Simulation summary

tetragonal ordered Zr$_{0.5}$Ti$_{0.5}$PtNiCd (P$\bar{4}$m2), superlattice, 2/2 stacking by GGA-PBEsol => volume 15.5 Å³/atom
Mo₂RuPtSi₂ (Pmc2₁), 1:1 superlattice by HISS => volume 13.8 Å³/atom
orthorhombic CaPb$_{2}$Se$_{3}$ (Immm) by HSE => volume 28.5 Å³/atom
cubic titanium trialuminide by EAM (force field) => volume 17.0 Å³/atom
tetragonal Ta$_{5}$VAu$_{2}$ (P$\bar{4}$m2) by GGA-PBEsol => volume 16.9 Å³/atom
Cu2SiGeAs2Te2 (R3m), 1 + 1 superlattice by PET-OMat-S (machine-learned potential) => volume 24.8 Å³/atom
rhombohedral NaCaCl$_{3}$ (R3c) by r²SCAN => volume 26.2 Å³/atom
HfCu (P4/nmm) by GGA-PBEsol => volume 16.3 Å³/atom